First-principles data

According to r2SCAN, trigonal Al<sub>2</sub>C<sub>2</sub>MoTi<sub>3</sub> in P3m1 has a formation enthalpy of -0.71 eV atom⁻¹.
At the PBEsol level, trigonal Al<sub>2</sub>GeO<sub>6</sub>Zr in P-3m1 shows a formation enthalpy of -2.57 eV atom⁻¹.
According to LDA, cubic ordered Al<sub>0.25</sub>In<sub>0.75</sub>Te in Pm-3m has a formation enthalpy of -0.27 eV atom⁻¹.
According to vdW-DF-cx, tetragonal BaCa<sub>2</sub>Zn in P4/mmm has a formation enthalpy of -0.09 eV atom⁻¹.
According to HSE06, NiAgAl2 in R3m has a formation enthalpy of -0.06 eV atom⁻¹.
At the LDA level, rhombohedral Ag<sub>4</sub>CdN<sub>2</sub> in R-3m shows a formation enthalpy of 0.85 eV atom⁻¹.
According to HSE06, tetragonal C<sub>4</sub>Si<sub>3</sub>Zr in P-4m2 has a formation enthalpy of -0.10 eV atom⁻¹.
At the MACE-MPA-0 (machine-learned potential) level, CrMoRu in Imma shows a formation enthalpy of 0.24 eV atom⁻¹.